a-Ga2O3, Ga atom (neighbours O at 1.85, 1.86, 1.92 and 1.96 Å; nearest metal Ga at 3.03 Å; 3.26 Å from the defect) at interstitial H (charge +1; as a hydroxyl; nearest metals Ga at 2.4 Å, Ga at 2.5 Å, Ga at 2.8 Å, Ga at 3.0 Å and Ga at 3.1 Å) by HSE06 ΔSCF on r2SCAN geometries (remark: not checked against measurements; a learned potential made the glass; includes a lasting rearrangement of the glass; without the cell's charged background, about 0.2 eV higher per unit of positive charge) → core-level Ga 2p binding-energy shift (relative to its element's mean in the defect-free film) 0.36 eV
amorphous Ga-Zn oxide (Ga:Zn = 2:1), Ga atom (with a share of the trapped electrons; neighbours O at 1.95, 1.97 and 2.03 Å; nearest metal Zn at 2.41 Å; 1.56 Å from the defect) at an O vacancy (charge 0; the missing O was bonded to 2 Ga and 1 Zn; nearest metals Zn at 1.3 Å, Ga at 1.6 Å, Ga at 2.8 Å, Ga at 3.2 Å and Ga at 3.5 Å) by HSE06 ΔSCF on r2SCAN geometries (remark: not checked against measurements; a learned potential made the glass; includes a lasting rearrangement of the glass) → core-level Ga 2p binding-energy shift (relative to its element's mean in the defect-free film) -0.07 eV
amorphous GaZnO_x (Ga/Zn = 5/1), Ga atom (neighbours O at 1.84, 1.84 and 1.87 Å; H at 1.60 Å; nearest metal Zn at 2.97 Å; 1.6 Å from the defect) at an O vacancy holding one H (charge +1; as H on metal; the missing O was bonded to 3 Ga; nearest metals Ga at 1.9 Å, Ga at 2.0 Å, Ga at 2.3 Å, Ga at 3.4 Å and Ga at 3.4 Å) by r2SCAN ΔSCF (remark: not checked against measurements; a learned potential made the glass; without the cell's charged background, about 0.2 eV higher per unit of positive charge) → core-level Ga 2p binding-energy shift (relative to its element's mean in the defect-free film) 0.25 eV
amorphous InGaO_x (In/Ga = 1/5), Ga atom (with a share of the trapped electrons; neighbours O at 1.84, 1.90 and 1.94 Å; nearest metal Ga at 2.42 Å; 1.64 Å from the defect) at an O vacancy (charge 0; the missing O was bonded to 3 Ga; nearest metals Ga at 1.5 Å, Ga at 1.6 Å, Ga at 2.3 Å, In at 3.5 Å and Ga at 3.7 Å) by r2SCAN ΔSCF (remark: not checked against measurements; a learned potential made the glass) → core-level Ga 2p binding-energy shift (relative to its element's mean in the defect-free film) -0.29 eV